{"compound": "monoclinic hafnium oxide", "space_group": "P21/c, monoclinic", "system": "Hf-site W adjacent to Hf-site Y (W_Hf–Y_Hf), charge +1", "method": "DFT (r2SCAN)", "remark": "such values missed their lab check, which had only other elements", "initial-state Hf 4f binding-energy shift from the perfect crystal (one atom 3.4 Å from the defect's centre) [eV]": 0.38, "initial-state Hf 4f binding-energy shift from the perfect crystal (one atom 4.5 Å from the defect's centre, the lower in value of 2 sorts there) [eV]": 0.03, "initial-state Hf 4f binding-energy shift from the perfect crystal (one atom 4.5 Å from the defect's centre, the higher in value of 2 sorts there) [eV]": 0.30}